freestanding HfO₂ membrane with (100) faces and 6 cation layers, derived from the polar oIII polymorph (Pca2_1), polar axis along c, each face with 1 extra O in peroxide form per 25 Å² surface cell
functional: r²SCAN+rVV10
remark: not checked against measurements; the bare film is only metastable
adsorption energy per O atom as peroxide, relative to the bare film and O₂ (negative if favorable): -0.046 eV
ΔIP vs. bare film (bulk VBM reference, mean of both surfaces): -0.22 eV

freestanding ZrO₂ membrane with (110) faces and 6 cation layers, derived from the tetragonal P42/nmc polymorph, reference cell for hkl: 3.6 × 3.6 × 5.2 Å, adsorbate loading per face: 2 HF per 26 Å²
functional: LDA on r²SCAN+rVV10 geometries
remark: not checked against measurements; the bare film is only metastable; it may have no barrier to the lower form; only metastable
adsorption energy per HF relative to the bare film (negative if favorable): -2.773 eV

freestanding Hf₀.₅Zr₀.₅O₂ membrane with (010) faces and 6 cation layers, derived from the polar oIII polymorph (Pca2_1), polarization along the c axis, alternating Hf/Zr layers, coverage of 1 HF per 27 Å² on each surface
functional: LDA on r²SCAN+rVV10 geometries
remark: not checked against measurements; the bare film is only metastable
adsorption energy per HF relative to the bare film (negative if favorable): -2.558 eV